- D019 InNi3, -2.4% uniaxial strain along [1-100]: HSE (remark: doubtful: the cell isn't fully relaxed) magnetic moment per atom 0.62 μB/atom
- PdCoAs [F-43m], on the lattice of RuPdAs: r²SCAN+rVV10 magnetic moment per atom 0.42 μB/atom